Task: estimate the TASK result for V_O near the interface of amorphous SiO$_2$ deposited on monolayer MoS$_2$ (interface 1, depth 7.5 Å into a-SiO$_2$, 2 silicon neighbors) (remark: one site in one model; includes a wider rearrangement of the stack; not converged with the cell's size; the same calculation in HSE06 missed its lab check).
Answer: defect level (+2/0) above the valence band edge of monolayer MoS$_2$ 0.04 eV

Q: What does HSE06+D3(BJ) give for an O vacancy near the interface of amorphous Al2O3 on monolayer MoS2 (5.2 Å into the amorphous Al2O3 from interface 1, at a site bonded to 3 Al) (remark: one site in one model; one charge is only metastable; not converged with the cell's size; a lower structure may be missing; this method missed its lab check)?
A: The defect level (+2/0) above the valence band edge of monolayer MoS$_2$ is 3.25 eV, the (+2/0) charge transition level relative to the monolayer MoS$_2$ CBM, measured downward is -1.13 eV, the (+2/0) charge transition level above the VBM of amorphous Al$_2$O$_3$ is 4.03 eV and the conduction band minimum of amorphous Al$_2$O$_3$ minus the (+2/0) charge transition level is 1.41 eV.

Q: What does HISS give for a Mo vacancy near the interface of amorphous HfO2 on monolayer MoS2 (3.0 Å into the monolayer MoS2 from interface 1, at a site bonded to 6 S) (remark: one site in one model; one charge is only metastable; the carrier is trapped on other atoms nearby; not converged with the cell's size; the same calculation in HSE06 missed its lab check)?
A: The defect level (-2/-3) above the valence band edge of monolayer MoS$_2$ is 2.19 eV.